First-principles data

formula & space group & functional & remark & net magnetization [μB per atom] \\
\hline
Hf2MnRh & Fm-3m & PBE & - & 0.0 \\
α-HfNBr & - & HSE06 & - & 0.0 \\
triclinic Ni3(SeO3)3·H2O & P-1, no. 2 & r2SCAN+U & the magnetic order is undecided & 0.0 \\
S8O & P-1 & r2SCAN+D4 & - & 0.0 \\
orthorhombic NaAg4GaO4 & C222_1, no. 20 & r2SCAN & - & 0.0 \\
tetragonal Co9O8Cl2 & P-4m2, no. 115 & r2SCAN & - & 0.0 \\
trigonal NiTiIrO6 & P312, no. 149 & r2SCAN+U & - & 0.0 \\
tetragonal Th5Mn2Fe4Si6 & I4mm, no. 107 & r2SCAN & - & 0.0 \\
rhombohedral Bi2NiHfO6 & R3, no. 146 & r2SCAN & - & 0.0 \\
orthorhombic Mg2Ti3NbSn2 & Pmm2, no. 25 & r2SCAN & - & 0.1 \\
tetragonal Cu2FeTiS4 & P-4m2, no. 115 & r2SCAN & - & 0.0 \\
orthorhombic Y6CoTe2 & Amm2, no. 38 & r2SCAN & - & 0.0 \\